Task: estimate the result of a mean-field microkinetic model on RPBE//rev-vdW-DF2 (worse than guessing on published processes) for thermal ALD of ZrAl3 on Al-terminated D023-ZrAl3(110) from Zr(CH3O)(MeCp)2(CH3), then Al(CH3)3, then H2 (doses: 10 Pa for 2 s then 100 Pa for 10 s then 100 Pa for 10 s, with 5 s purges) (remark: this model missed its lab check; the model has no sink for the precursor's carbon, so any that stays limits growth; no growth of ZrAl3; that may be false, as this functional puts deposition too far uphill).
Answer: net number of Al atoms deposited per unit area per cycle at 100 °C 0.00 atoms/nm² and net number of Zr atoms deposited per unit area per cycle at 100 °C 0.00 atoms/nm²